Formula & Space group & Case & Method & Remark & CBM depth below vacuum [eV] \\
\hline
SnSSe & P6₃mc & 2D sheet, 1-layer & LDA & doubtful & 5.6 \\
CsI & - & (110) film, about 10 Å thick & LDA & - & 1.4 \\